We ran r²SCAN on ScNiCuSn (F-43m) and found that its calculated band gap including spin-orbit coupling is 0.00 eV. We ran r²SCAN on Mn3Pd5Sn2 (R-3m) and found that its shortest Mn–Pd distance is 2.65 Å and its shortest Pd–Sn distance is 2.74 Å. We ran r²SCAN on Nb14RuIr (Cmmm) and found that its interband contribution to ε_2 at 3 eV is 17 and its interband contribution to ε_2 at 5 eV is 18. When LaY2Pd9 (R-3m) is calculated with r²SCAN, the unscreened intraband plasma energy is 3.01 eV, the minimum unscreened ħω_p over polarizations is 2.66 eV, the lowest plasmon energy is 9.20 eV, the plasmonic quality factor −ε_1/ε_2 at 633 nm is 0.10, the fraction of incident sunlight absorbed by an opaque specimen is 41 % and the daylight transmittance of a 10 nm film is 21 %. We ran r2SCAN+rVV10 on CaY2Po4 (P2/m) and found that its ΔE(VB1–VB2) is 0.01 eV. When SrLa2P2N6 (P-1) is calculated with HSE06, the calculated smallest valence-to-conduction band separation at the same k-point is 2.86 eV and the calculated band gap including spin-orbit coupling is 2.86 eV. We ran r²SCAN on Sc7SiS5 (Cmcm) and found that its mean Bader charge on scandium atoms is 1.51 e, its mean Bader charge on silicon atoms is -2.36 e and its mean Bader charge on sulfur atoms is -1.64 e. When the 121Sb Mössbauer spectrum of Am8Sb3O8 (C2/m) is calculated with r²SCAN, the average isomer shift relative to InSb is 0.12 mm/s. When BaSrAsBr (R3m) is calculated with r2SCAN+rVV10, the E_above_hull is 7 meV per atom, the atomization energy per atom is 4.04 eV per atom and the ρ is 4.47 g/cm^3. When AgZn8Ga6 (R-3) is calculated with r²SCAN, the optical reflectivity R at 450 nm is 85 %, the optical reflectivity R at 550 nm is 84 %, the optical reflectivity R at 633 nm is 84 % and the optical reflectivity R at 650 nm is 84 %. We ran r2SCAN with spin–orbit coupling on AgSbS2 (P21/m) and found that its spin splitting ΔE_VB is 0.00 meV, its VB spin-splitting coefficient α is 0.00 eV Å, its spin splitting of the conduction band is 0.00 meV and its linear spin-splitting coefficient of the conduction band is 0.00 eV Å. We ran r²SCAN on Pd3(AsO4)2 (P-1) and found that its C44 is 35.4 GPa, its C55 is 27.5 GPa, its C66 is 60.4 GPa, its C14 is -17.0 GPa, its C15 is 33.2 GPa and its C16 is -37.8 GPa.